CuGaMg2Se4 [I-42m], point defect Cl(Se), site fraction 1/20 / optPBE-vdW (remark: doubtful: it includes the strain energy of another functional's geometry) / substitution energy 0.0 eV
Hg2Se2Te3Zn3 (11-20) surface [R3m], 8.6-Å-thick slab / HISS / computed smallest direct gap 2.102 eV
IPSrZr (11-20) surface [R3m], 8.1-Å-thick slab / r²SCAN / electron affinity 2.1 eV
MgPt8 (110) surface [I4/mmm], 11.7-Å-thick slab / HISS / work function 5.6 eV
Pt3Sn2 [Cmcm], point defect V(Sn)[0] (8-fold site), supercell size: 30 atoms / GGA-PBEsol / density of states within about 0.4 eV of the Fermi level 0.404 states/eV per atom
Y2Cu2Te [P-6m2] / r²SCAN / energy of formation -0.8 eV per atom
N3Nb4Ti2 [Cm], point defect W(Nb) (site 3 of 3), site fraction 1/12 / vdW-DF3-opt1 (remark: doubtful: it includes the strain energy of another functional's geometry) / substitution energy 0.8 eV
Rh3Cu7 [C2/m], (100) surface, 12.9 Å film / GGA-PBEsol (remark: doubtful) / density of states within about 0.2 eV of the Fermi level 1.074 states/eV per atom